r2SCAN+U predicts that K₃Li₆BaMn₂O₈ [C2/c, No. 15] has a density of 3.45 g cm⁻³ and an E_compound − E_competing phases of 48 meV per atom.
DFT (r2SCAN) predicts that a (022̄1)-oriented surface of Ni₂Si₃P₃ [R3̄, No. 148] (no spin) has a surface energy of 1.03 J m⁻².
r2SCAN+U gives BeMnHfO₄ [Pnma, No. 62] a magnetic moment of 0.00 μB/atom.
DFT (r2SCAN) gives TaWSi [Fmmm] a bulk modulus of 262 GPa.
r2SCAN+rVV10 gives Mg₂Sn₂AsP₃ [C2, No. 5] a formation enthalpy of -0.40 eV per atom.
DFT (r2SCAN) gives CaY₄N₄ [I4/m, No. 87] a magnetic moment of 0.00 μB/atom.
r2SCAN+rVV10 gives Sr₁₀Sb₂Te₇ [R3̄m, No. 166] an atomic volume of 37.9 Å3/atom.
HSE06, as a correction to r2SCAN+rVV10 gives a (111)-oriented surface of Ba₂AsF [Pbca, No. 61] (remark: about 0.5 eV more on a face of like energy) an ionization potential from the HSE06 hybrid functional of 2.54 eV and a depth of the HSE06 conduction band edge below the vacuum level at the most stable surface of 0.56 eV.
DFT (r2SCAN) gives Zr₃Ni₁₂In [P4̄m2, No. 115] (remark: the magnetic order is undecided) a magnetic moment of 0.05 μB/atom.
DFT (r2SCAN) predicts that TiTa₃Hg [P4/nmm, No. 129] has a magnetic moment of 0.00 μB/atom.
r2SCAN+rVV10 predicts that MgCdSb₄SiBr₈ [Cm, No. 8] has an atomic volume of 32.7 Å3/atom.
DFT (r2SCAN) predicts that Mg2RuBr6 [P-31m] has a bulk modulus of 15 GPa.
DFT (r2SCAN) predicts that Zr₁₁C₁₀O₂ [P3̄m1, No. 164] has a bulk modulus of 215 GPa.
DD-RSH-CAM with spin-orbit coupling gives GeSiB6 [Imma] a theoretical band gap of 2.22 eV.
DFT (r2SCAN) gives TaNb₃N₄ [P6̄m2, No. 187] a density of 9.87 g cm⁻³, a cohesive energy per atom of 7.14 eV per atom and a density of states at the Fermi level of 0.062 per eV per atom.
DFT (r2SCAN) predicts that Hf3Nb2Sb3 [P4/nmm] has an atomic volume of 21.4 Å3/atom.